Simulation summary

## lutetium molybdenum oxide Lu2MoO6 (space group I-42m), (101) facet, d_slab = 3.9 Å
DFT (PBEsol) results
surface energy σ: 0.59 J m-2